RbCa2Cl5 (Immm) / r²SCAN+rVV10 / 4p-projected electron count per Rb site in the occupied bands: 6.0 / centre of gravity of the occupied Rb 4p states with respect to the top of the valence band: -9.09 eV / 3p-projected electron count per Cl site in the occupied bands: 5.8 / centre of gravity of the occupied Cl 3p states with respect to the top of the valence band: -1.60 eV
Gd3O4Br (Cmcm) / r2SCAN meta-GGA / 5d-projected electron count per Gd site in the occupied bands: 1.2 / centre of gravity of the occupied Gd 5d states with respect to the top of the valence band: -2.01 eV / 4f-projected electron count per Gd site in the occupied bands: 7.1 / centre of gravity of the occupied Gd 4f states with respect to the top of the valence band: -2.04 eV / 2p-projected electron count per O site in the occupied bands: 4.9 / centre of gravity of the occupied O 2p states with respect to the top of the valence band: -1.46 eV